Calculated properties

Calculations on dissociative electron attachment to gas-phase RhO(OH)<sub>2</sub> forming OH⁻ and RhO(OH) with B2GP-PLYP-D3(BJ)//ωB97X-D3(BJ) (remark: not checked against measurements) yield a thermochemical threshold energy at 0 K of 1.39 eV. With r²SCAN+rVV10, we obtain for Ag cluster with 6 atoms on Ru(0001) (energetically preferred 3D or upright adsorption geometry) a shortest Ag-Ag distance within the cluster of 2.66 Å, a shortest distance to a surface Ru atom of 2.68 Å, a net Bader charge on the cluster of -0.08 e, a net Hirshfeld spin moment on the cluster of 0.0 μB and an adhesion energy against the free cluster frozen in this shape (positive if bound) of 9.55 eV. With DFT (LDA), we obtain for polar o-Hf<sub>0.5</sub>Zr<sub>0.5</sub>O<sub>2</sub> co-doped with cation-site La (12.5%) and anion-site F (6.25%) (zero stress, one Hf<sub>14</sub>Zr<sub>14</sub>La<sub>4</sub>O<sub>60</sub>F<sub>4</sub> special quasirandom structure (SQS)) (remark: not checked against measurements) a lattice constant a of 5.265 Å, a lattice constant b of 5.077 Å and a lattice constant c of 5.121 Å. Calculations on a Be atom occupying a B lattice site in zinc blende BP (using elemental reference phases for the atomic chemical potentials) with rev-vdW-DF2 with HSE06 band edges (remark: not checked against measurements) yield a formation energy with Fermi level in mid gap of 0.82 eV and a most stable charge with Fermi level in mid gap of -1 e. With PBE0-D3(BJ)//ωB97X-D3(BJ), we obtain for the gas-phase dissociation GeH2(NMe2) → GeH(NMe2) + H (remark: not checked against measurements) a bond dissociation energy at 0 K of 1.71 eV. With ωB97X-D3(BJ), we obtain for gaseous V(OiPr)⁻ (quartet, anion of: isopropoxovanadium) a zero-point energy of 2.643 eV. Calculations on a substitutional Ag atom in Ge (total magnetic moment 1 μB for q = 0 and 2 μB for q = -1) with DFT (r2SCAN) (remark: the spin is unsure; depends on the cell's size; such energies were too low in their lab check) yield a vertical emission energy if radiative (electron capture at charge 0) of 0.23 eV, a vertical photoionization energy (electron release from charge -1) of 0.29 eV, a vertical emission energy if radiative (hole capture at charge -1) of 0.16 eV and a vertical photoionization energy (hole release from charge 0) of 0.22 eV. Calculations on a C atom (in C2H5Ga; bonded to 3 H and C) of the adsorbed product of the step O-H* + O-GaEt2* → (O)2GaEt* + C2H6 (earlier: GaEt3 binds at O-H and loses Et as C2H6) on amorphous SiO<sub>2</sub> with 4.1 OH groups/nm² (at a coverage of 0.69/nm²) with r²SCAN ΔSCF on r²SCAN+rVV10 geometries (remark: its lab check passed, but had no case like this; one small patch, and a learned potential made the glass; the surface is metastable, as it has a lower form; the product may have lower forms) yield a core-level C 1s binding energy (from the vacuum level of the adsorbate-free surface, calibrated to one measured line) of 290.51 eV.